Computed values

r²SCAN gives Ga3Rh (Cmcm, no. 63) a λ_dip (reflectance) of 520 nm and a R_min at the reflectivity dip of 49 %.
r²SCAN gives Ca3Sn4Zn2 (C2/m, no. 12) an imaginary part of the dielectric constant due to interband transitions at 3 eV of 21 and an imaginary part of the dielectric constant due to interband transitions at 5 eV of 5.8.